Computed values

Formula & Space group & Method & Result \\
\hline
La₆Al₇ & R3̄m & r2SCAN & cell length a 5.861 Å; unit-cell edge length c 33.06 Å; crystal density 5.178 g/cm³; nearest-neighbor distance averaged over all atoms 3.012 Å; shortest nearest-neighbor distance 2.869 Å \\
Pd4Cu3Sn2 & C2/m & r2SCAN & cell length a 8.286 Å; lattice constant b 4.064 Å; unit-cell edge length c 8.214 Å; crystal density 10.52 g/cm³; nearest-neighbor distance averaged over all atoms 2.651 Å; conventional unit cell angle β 102.9 degrees \\